HSE gives a (100) film of CsRbCaCl4 (about 8 Å thick) a conduction band minimum below the vacuum level of 1.15 eV.
HSE predicts that a (010) slab of Cu₂ZnSnSeTe₃ (space group No. 8) (12.7 Å film) has a conduction band minimum below the vacuum level of 4.22 eV.
HSE gives the (11-20) surface of InAl2B2As5 (space group R3m) (3.8 Å film) a conduction band minimum below the vacuum level of 3.77 eV.
rVV10 predicts that a sheet of MoSeTe (space group No. 44) (2 layers) has a conduction band minimum below the vacuum level of 4.12 eV.
HISS predicts that a sheet of InGa₅Te₄S₂ (space group No. 8) (3 layers) (remark: doubtful) has a conduction band minimum below the vacuum level of 3.85 eV.
HSE predicts that a (0001) slab of hexagonal K₃Bi (space group No. 194) (10.9 Å film) has a conduction band minimum below the vacuum level of 1.93 eV.
HSE predicts that a (010) slab of ordered Cd₀.₈Zn₀.₂Se₀.₂Te₀.₈ (space group No. 8) (6.7 Å film) has a conduction band minimum below the vacuum level of 3.51 eV.
PBEsol+D3(BJ) gives the (11-20) surface of Cd3Hg2SeTe4 (space group R3m) (9.1 Å film) a conduction band minimum below the vacuum level of 4.05 eV.
HSE predicts that a (112̄0) slab of SrAl₂As₂ (space group No. 194) (4.0 Å film) has a conduction band minimum below the vacuum level of 2.54 eV.
HSE12 predicts that a sheet of Sc₂CF₂ has a conduction band minimum below the vacuum level of 3.20 eV.
GGA-PBEsol gives a (110) slab of Zr₂Ni₂GaSb (space group No. 122) (4.2 Å film) a conduction band minimum below the vacuum level of 3.86 eV.
vdW-DF2 predicts that a sheet of PtS2Cl2 (space group C2/m) (1 layer) has a conduction band minimum below the vacuum level of 6.33 eV.
GGA-PBEsol gives the (110) surface of Sr2ZnPAs (space group Cmc21) (4.1 Å film) a conduction band minimum below the vacuum level of 2.09 eV.
r²SCAN predicts that a (001) slab of KInGe₂O₆ (space group No. 15) (8.2 Å film) has a conduction band minimum below the vacuum level of 4.60 eV.
r²SCAN+D4 gives a sheet of SbSe2 (space group C2/m) (4 layers) a conduction band minimum below the vacuum level of 3.96 eV.
r²SCAN gives the (11-20) surface of InAlSb2 (space group R3m) (6.7 Å film) a conduction band minimum below the vacuum level of 4.63 eV.
HSE predicts that a (100) slab of KTlS (space group No. 11) (11.1 Å film) has a conduction band minimum below the vacuum level of 1.59 eV.
r²SCAN gives a (001) slab of Ba₂HfS₂Se₂ (space group No. 139) (16.2 Å film) a conduction band minimum below the vacuum level of 3.84 eV.
r²SCAN+D4 predicts that a (112̄0) slab of Li₂Ba₂SbBi (space group No. 187) (12.3 Å film) has a conduction band minimum below the vacuum level of 2.56 eV.
GGA-PBEsol gives a (010) slab of UAs₂ (space group No. 62) (3.8 Å film) a conduction band minimum below the vacuum level of 4.89 eV.
HSE06@PBE gives a (010) slab of KCNSe (space group No. 57) (13.4 Å film) a conduction band minimum below the vacuum level of 1.57 eV.
MS2 gives a (100) slab of CsBr₂ (space group No. 139) (12.2 Å film) a conduction band minimum below the vacuum level of 3.38 eV.
GGA-PBEsol gives the (11-20) surface of CaHgI2 (space group R-3m) (15.4 Å film) (remark: doubtful: this method may have relaxed the cell to another structure than the given one) a conduction band minimum below the vacuum level of 2.61 eV.
HSE predicts that the (100) surface of NaAgIn2Te4 (space group I-42m) (12.8 Å film) has a conduction band minimum below the vacuum level of 4.19 eV.